Computed values

According to r²SCAN, C on B's site next to Mg on B's site in h-BN [P63/mmc] (at the measured lattice, charge 0) (remark: such values missed their lab check, which had only other elements) has a B 1s BE(defective) − BE(pristine), initial state only, single atom, higher-valued of 2 kinds of site at 3.7 Å from the defect centre of 0.43 eV and an initial-state shift in B 1s core-electron binding energy (ΔCEBE) from its perfect-crystal value, for a single atom 4.2 Å from the defect center of 0.35 eV.